First-principles data

1. Ru(PF2)(PF3)(a) → Ru(PF3)(a) + PF2(a) on the ruthenium (0001) surface: harmonic transition-state theory on optB88-vdW//rev-vdW-DF2 (remark: the same calculation in rev-vdW-DF2 missed its lab check on barriers) log10 of the forward rate constant in s⁻¹ (200 °C) 5.1, log10 of the forward rate constant in s⁻¹ (300 °C) 6.5, log10 of the forward rate constant in s⁻¹ (400 °C) 7.5
2. the reaction AlH(N(CH3)3)* → AlH* + N(CH3)3* on Al/Rh-terminated RhAl(110): harmonic transition-state theory on RPBE//rev-vdW-DF2 (remark: further bonds break past the saddle) log10 of the forward rate constant in s⁻¹ (200 °C) 2.6, log10 of the forward rate constant in s⁻¹ (300 °C) 4.7, log10 of the forward rate constant in s⁻¹ (400 °C) 6.1, log10 of the backward rate constant in s⁻¹ (300 °C, per site at unit coverages) 8.4
3. reaction MoH2(Cp)* → MoH2* + (Cp)* on Mo(321): harmonic transition-state theory on optB88-vdW//rev-vdW-DF2 (remark: the same calculation in rev-vdW-DF2 missed its lab check on barriers; the barrier may be far too high, as the path may not begin at the reactant's lowest pose; DFT didn't follow the whole path) log10 of the forward rate constant in s⁻¹ (200 °C) 1.6, log10 of the forward rate constant in s⁻¹ (300 °C) 3.8, log10 of the forward rate constant in s⁻¹ (400 °C) 5.4, log10 of the backward rate constant in s⁻¹ (300 °C, per site at unit coverages) 0.5
4. NH2NH(a) → NHNH(a) + H(a) on the Rh(211) facet: harmonic transition-state theory on rev-vdW-DF2 (remark: this method missed its lab check on barriers) log10 of the forward rate constant in s⁻¹ (200 °C) 5.4, log10 of the forward rate constant in s⁻¹ (300 °C) 6.8, log10 of the forward rate constant in s⁻¹ (400 °C) 7.8, log10 of the backward rate constant in s⁻¹ (300 °C, per site at unit coverages) 3.1
5. *SiF2I2 → *SiFI2 + *F on t-WSi2(112) (tetragonal phase, Si-terminated): harmonic transition-state theory on r2SCAN+rVV10//rev-vdW-DF2 (remark: the same calculation in rev-vdW-DF2 missed its lab check on barriers; a lower path, on which other bonds change too, may exist) log10 of the forward rate constant in s⁻¹ (200 °C) 3.7, log10 of the forward rate constant in s⁻¹ (300 °C) 5.3, log10 of the forward rate constant in s⁻¹ (400 °C) 6.5, log10 of the reaction probability per collision from the gas (300 °C) -7.2
6. reaction Co(CO)3(NO)* → Co(CO)3* + NO* on Si-terminated CoSi2(111) precovered with 3.6 CO per nm², simulation cell of 1.12 nm² in the surface plane: harmonic transition-state theory on optB88-vdW//rev-vdW-DF2 (remark: the same calculation in rev-vdW-DF2 missed its lab check on clean surfaces' barriers; the path may rise further; only an estimate, as no saddle converged; may be too fast, as any rise to the separated fragments isn't counted) log10 of the forward rate constant in s⁻¹ (200 °C) 2.9, log10 of the forward rate constant in s⁻¹ (300 °C) 4.3, log10 of the forward rate constant in s⁻¹ (400 °C) 5.2, log10 of the reaction probability per collision from the gas (300 °C, if the layer doesn't block it) -7.4
7. dissociation of adsorbed CNH into CN* and H* on Si-terminated NiSi2(111): harmonic transition-state theory on r2SCAN+rVV10//rev-vdW-DF2 (remark: the same calculation in rev-vdW-DF2 missed its lab check on barriers) log10 of the forward rate constant in s⁻¹ (200 °C) 9.0, log10 of the forward rate constant in s⁻¹ (300 °C) 9.9, log10 of the forward rate constant in s⁻¹ (400 °C) 10.5, log10 of the backward rate constant in s⁻¹ (300 °C, per site at unit coverages) 2.9
8. elementary step C2H4_ad → 2 CH2_ad on Si-terminated Mo5Si3(110): harmonic transition-state theory on RPBE//rev-vdW-DF2 log10 of the forward rate constant in s⁻¹ (200 °C) -4.5, log10 of the forward rate constant in s⁻¹ (300 °C) -1.5, log10 of the forward rate constant in s⁻¹ (400 °C) 0.7, log10 of the backward rate constant in s⁻¹ (300 °C, per site at unit coverages) 1.0, log10 of the reaction probability per collision from the gas (300 °C) -10.7
9. the reaction C2H5* → CH3* + CH2* on Al-terminated Al3Ta(110): harmonic transition-state theory on rev-vdW-DF2 (remark: this method missed its lab check on barriers) log10 of the forward rate constant in s⁻¹ (200 °C) -7.6, log10 of the forward rate constant in s⁻¹ (300 °C) -4.0, log10 of the forward rate constant in s⁻¹ (400 °C) -1.4, log10 of the backward rate constant in s⁻¹ (300 °C, per site at unit coverages) -3.6
10. dissociation of adsorbed NH into adsorbed H and N on the Ni-terminated δ-Ni2Si(100) surface (lattice parameters b < a < c): harmonic transition-state theory on RPBE//rev-vdW-DF2 log10 of the forward rate constant in s⁻¹ (200 °C) -2.3, log10 of the forward rate constant in s⁻¹ (300 °C) 0.5, log10 of the forward rate constant in s⁻¹ (400 °C) 2.4, log10 of the backward rate constant in s⁻¹ (300 °C, per site at unit coverages) 5.0
11. reaction Ni(iPr-dad)* + O* → Ni(CH3CH(CH3)NCHCHNC(CH3)CH3)* + OH* on Ni(111), iPr-dad: 1,4-diisopropyl-1,4-diazabutadiene: harmonic transition-state theory on r2SCAN+rVV10//rev-vdW-DF2 (remark: the same calculation in rev-vdW-DF2 missed its lab check on barriers) log10 of the forward rate constant in s⁻¹ (200 °C, per site at unit coverages) 6.9, log10 of the forward rate constant in s⁻¹ (300 °C, per site at unit coverages) 8.0, log10 of the forward rate constant in s⁻¹ (400 °C, per site at unit coverages) 8.8, log10 of the backward rate constant in s⁻¹ (300 °C, per site at unit coverages) 5.3
12. Ti(NH)Cl2* → Ti(NH)Cl* + Cl* on N/Ti-terminated TiN(100): harmonic transition-state theory on optB88-vdW//rev-vdW-DF2 (remark: the same calculation in rev-vdW-DF2 missed its lab check on barriers) log10 of the forward rate constant in s⁻¹ (200 °C) 0.2, log10 of the forward rate constant in s⁻¹ (300 °C) 2.4, log10 of the forward rate constant in s⁻¹ (400 °C) 3.9, log10 of the backward rate constant in s⁻¹ (300 °C, per site at unit coverages) 9.8